Computed values

| Formula | Space group | Method | Result |
|---|---|---|---|
| Ti4GaSe8 | F-43m, cubic | r2SCAN | calculated band gap 0.00 eV |
| SrAs2Se4 | P1 | r2SCAN + SOC | valence spin splitting 64 meV; conduction spin splitting 18 meV |
| TiBaF5 | C2/c, monoclinic | r2SCAN+U | mean Bader charge (Ba) 1.76 e; mean Bader charge (Ti) 2.21 e; mean Bader charge (F) -0.79 e |
| BeLiRbH4 | P2_1/m, monoclinic | r2SCAN | electron density of states mass 2.8 m_e; effective density of conduction states at 300 K 1.2e+20 per cm³; distance to the next conduction band 0.40 eV; hole mass 3.6 m_e; hole density of states mass 10 m_e; effective density of valence states at 300 K 8.3e+20 per cm³ |
| InZnTiHf | P4mm, tetragonal | r2SCAN | quadrupole coupling size (Ti) 5.04 MHz; highest NQR line (Ti) 1.08 MHz; field gradient Vzz (Zn) -5.18 ×10²¹ V/m²; field gradient's asymmetry (Zn) 0.00; quadrupole coupling size (Zn) 15.3 MHz; highest NQR line (Zn) 4.59 MHz |
| BaIr4In2Sn4 | I-42m | r2SCAN | mean Bader basin volume (Ba) 24.6 Å³; mean Bader basin volume (Ir) 23.2 Å³; mean Bader basin volume (In) 20.4 Å³; mean Bader basin volume (Sn) 21.6 Å³ |
| K3Zr(SO4)F5·H2O | P2_1/c, monoclinic | r2SCAN | electron mass (at 13° from the normal to the bc plane) 27 m_e |
| Mn2Pd5Zn | Pbam | r2SCAN | states at the Fermi level 0.24 per eV per atom |